Computed values

compound  case  method  remark  combined formation (lowest) and long-range migration energy, E_f + E_b, in the +1 charge state [eV]
H interstitial defect in amorphous InGaZnO4, cooling rate = 270 K/ps  168-atom model no. 4, E_F = E_CBM, chemical potential from ½H2  HSE06 (relaxed in HSE06)  a learned potential made the glass; the activation energy is too high, to judge by measurements; the highest saddle's energy is only estimated  0.25